According to r2SCAN molecular dynamics, the recoil ejection of HfCl2 from the surface of reconstructed bare monoclinic HfO2(001) with O then replaced by 2 Cl at 5.7 per nm² (single-trajectory MD, 3.963 eV recoil of the whole HfCl2 group along the outward surface normal, 1 Hf-O and 2 Hf-Cl bonds to the surface, Hf 1.98 Å below the highest atom, 1.06 nm² cell, 0 K, departing fragment including ligands taken along by the kicked atoms and excluding any that broke off) (remark: may be off, as the trajectory didn't conserve energy well) has a rise of the departing fragment (at 32.04 fs) of 0.52 Å, a rise of the departing fragment (at 77.04 fs) of 1.01 Å, a rise of the departing fragment (at 155.04 fs) of 1.52 Å, a rise of the departing fragment (at 248.04 fs) of 2.01 Å, a rise of the departing fragment (at 353.03 fs) of 2.51 Å and a rise of the departing fragment (at 485.03 fs) of 3.01 Å.
According to r2SCAN molecular dynamics, the recoil ejection of AlF from the surface of aluminum (111) (clean starting surface, added fluorine coverage 14.5 nm⁻²) (kick along the outward normal to the group AlF as a whole, which has 1 Al-Al and 4 Al-F bonds to the surface and whose Al lies 1.46 Å below the highest atom, 0.83 nm² cell at 0 K, one trajectory after a recoil of 8.315 eV, the departing fragment being the kicked atoms with any ligands that hung on them, less any that have broken away) has a rise of the departing fragment (at 9 fs) of 0.51 Å, a rise of the departing fragment (at 20.97 fs) of 1.06 Å, a rise of the departing fragment (at 34.83 fs) of 1.52 Å, a rise of the departing fragment (at 55.68 fs) of 2.05 Å, a rise of the departing fragment (at 79.76 fs) of 2.55 Å and a rise of the departing fragment (at 105.59 fs) of 3.02 Å.
At the r2SCAN molecular dynamics level, the recoil ejection of WH from the surface of tungsten (110) (clean starting surface, added hydrogen coverage 4.7 nm⁻²) (recoil of 11.4 eV along the outward normal given to the entire WH group with the ligands it shares with neighbours, 10 W–W, 1 W–H and 2 H–W bonds to the surface, W 1.11 Å beneath the top atom, cell area 0.85 nm², 0 K, one trajectory, leaving fragment counted as the kicked atoms and ligands that stayed on, excluding any that detached) shows a rise of the departing fragment (at 164.76 fs) of 3.50 Å, a rise of the departing fragment (at 217.18 fs) of 4.01 Å and a rise of the departing fragment (at 277.25 fs) of 4.51 Å.
At the r2SCAN molecular dynamics level, the recoil ejection of MgF from the surface of initially bare MgO(100), with O replaced by 2 F at 8.5 per nm² (kick along the outward normal to the group MgF as a whole with ligands that it shared with its neighbours, which has 3 Mg-F, 1 Mg-O and 1 F-Mg bonds to the surface and whose Mg is outermost, 1.41 nm² cell at 0 K, one trajectory after a recoil of 9.7 eV, the departing fragment being the kicked atoms with any ligands that hung on them, less any that have broken away) shows a rise of the departing fragment (at 8.3 fs) of 0.53 Å, a rise of the departing fragment (at 17.18 fs) of 1.05 Å, a rise of the departing fragment (at 26.19 fs) of 1.51 Å, a rise of the departing fragment (at 37.92 fs) of 2.01 Å, a rise of the departing fragment (at 53.57 fs) of 2.53 Å and a rise of the departing fragment (at 74.62 fs) of 3.03 Å.